Task: estimate the DFT (r2SCAN) result for an O atom (bonded to 2 In and 1 Zn; to 2 In and 2 Zn without the defect; 1.55 Å from the defect) at an O vacancy holding two H (charge +2; as one H on metal and a hydroxyl; the missing O was bonded to 2 In and 1 Zn; nearest metals Zn at 1.9 Å, In at 2.3 Å, In at 2.5 Å, Zn at 2.7 Å and In at 3.4 Å) in amorphous In-Zn mixed oxide with a molar In-to-Zn ratio of 5:1 (remark: such values missed their lab check; a learned potential made the glass).
Answer: C_Q(¹⁷O) -3.87 MHz and EFG tensor asymmetry 0.46

Task: estimate the DFT-PBEsol result for the band of the umbrella of CH3 bonded to N (2 modes per cell) at the reacting site before the step NMe2* + H* → HNMe2 (earlier: HNMe2 dissociates at a bond to H) on bare Mo(110) (1.1 nm² cell) (remark: not checked against measurements).
Answer: absolute IR intensity A per cell (E-field perpendicular to the surface) 1.3 km/mol

Q: What does DD-PBE0 on HSE06 geometries give for N on O's site next to N on O's site in rutile GeO2 (space group P42/mnm) (charge +1, spin 1/2, about C1 symmetry, nucleus: Ge with 5 O at 1.87 to 1.89 Å and 1 N at 2.08 Å, 3.11 Å from the atom with the most spin) (remark: this charge is never the stable one)?
A: The Voronoi spin population of the atom is 0.024 electrons.

Task: estimate the r2SCAN molecular dynamics result for the recoil ejection of Br from the surface of m-HfO2(-111) bearing 2.3 nm⁻² terminal and 2.3 nm⁻² bridging OH, then with Br substituted for OH at 3.1 nm⁻² (Br sitting 0.29 Å below the top atom, 2-fold coordinated to substrate Hf, kicked straight out along the normal, lateral cell area 1.31 nm², 0 K) (remark: not checked against measurements; it probably comes clear as an ion, and the cost of making it neutral is counted).
Answer: threshold recoil energy 6.02 eV and threshold recoil energy normalized to the frozen-atom removal energy 1.17

Q: What does rev-vdW-DF2 give for chd adsorbed on Pt(111) (chd: 1,3-cyclohexadiene) (remark: this method missed its lab check)?
A: The adsorption energy E_ads (negative = bound) is -2.43 eV and the formation energy referenced to gas-phase CH4 and H2 is 4.12 eV.

Task: estimate the r2SCAN+rVV10 result for the band of the C-C stretch of CH bonded to two C and Hf (the lower in wavenumber of 2 such; 2 modes per cell) at the reacting site after the step O-H* + HfCp2Me2 → O-Hf(C5H5)2Me* + CH4 on α-cristobalite SiO2(101) with a single-silanol density of 4.9 nm⁻² (in-plane cell area of 1.6 nm²) (remark: the product may have lower forms).
Answer: bond length averaged over the stretching bonds 1.415 Å, longitudinal interatomic force constant (Cartesian IFC) of the bond 29.3 eV/Å² and contribution of the assigned motion to the band 80 %

Q: What does hybrid DFT (HSE06) give for the C(O)–Cl(O) pair in α-Al2O3 (minimum-energy configuration at every charge state) (remark: the supercell may bias an open shell's anisotropy; not checked against measurements)?
A: The (+1/0) charge transition level above the VBM at -1.5% hydrostatic volume change is 3.589 eV, the (+1/0) charge transition level above the VBM at +1.5% hydrostatic volume change is 3.522 eV, the defect level E(+1/0) − E_v, (001) biaxial strain of -2% is 3.477 eV, the defect level E(+1/0) − E_v, (001) biaxial strain of +2% is 3.412 eV, the thermodynamic transition level (+1/0) relative to the valence band maximum, uniaxial stress along [100] giving -1% strain, energetically preferred orientation is 3.553 eV and the thermodynamic transition level (+1/0) relative to the valence band maximum, uniaxial stress along [100] giving +1% strain, energetically preferred orientation is 3.535 eV.

Q: What does r2SCAN+rVV10 give for a restructured bare (001) surface of monoclinic ZrO2 following uptake of 0.9 HBr per nm² (surface area of 1.07 nm² per cell)?
A: The mean atoms-in-molecules (AIM) charge by Bader partitioning for added H with O coordination number 1 is 0.60 e and the average H–O bond length of added H bonded to 1 O is 0.962 Å.